DFT results

PBEsol gives GeO8Pb2Si in I-4 a mean atomic volume of 11.0 A^3/atom.